First-principles data

Q: What does Kwant, on bands from HSE06 with spin-orbit coupling give for PtIn₆Ge₂O₉ (Fm3̄m) (donors: 10, acceptors: 10, bias: 0.3, permittivity: 8.38) (remark: or more, for an indirect gap, without phonons, with a chosen permittivity of 8.38)?
A: The tunneling resistance-area product (RA) at zero bias is 5 log₁₀ of Ω cm².

Q: What does Kwant, on bands from HSE06 with spin-orbit coupling give for MgZnS₂ (P4̄m2) (remark: or more)?
A: The tunneling resistance-area product (RA) at zero bias is 5 log₁₀ of Ω cm².

Q: What does Kwant, on bands from HSE06 with spin-orbit coupling give for Sr₂AlSbO₆ (I4/m) (donors: 5, acceptors: 5, bias: 0.3) (remark: or more)?
A: The tunneling resistance-area product (RA) at zero bias is 5 log₁₀ of Ω cm².

Q: What does Kwant, on bands from HSE06 with spin-orbit coupling give for Mg₂SeS (P4̄m2) (remark: or more)?
A: The tunneling resistance-area product (RA) at zero bias is 5 log₁₀ of Ω cm².